DFT results

crystal  case  method  remark  band-filling shift of the absorption edge for as many electrons in the rigid bands of the dopant-free host [eV]  rigid-band electron optical effective mass of the undoped host at equal carrier density [m_e]  unscreened plasmon energy of the undoped host at matched electron density in the rigid-band approximation (RBA) [eV]
rhombohedral InGaZnO4 (R3m) with Hf substituting for 11.1% of the Zn (1.4×10²¹ dopants per cm³)  non-SOC calculation, crystal with distinct Ga and Zn layers, ordered array of charge-neutral dopants, undoped lattice constants from r2SCAN  r2SCAN  the same calculation in HSE06 missed its lab check  1.882  0.639  2.42
rhombohedral InGaZnO4 (R3m) with Sb substituting for 11.1% of the Zn (1.4×10²¹ dopants per cm³)  non-SOC calculation, crystal with distinct Ga and Zn layers, ordered array of charge-neutral dopants, undoped lattice constants from r2SCAN  r2SCAN  the same calculation in HSE06 missed its lab check  1.350  0.467  2.01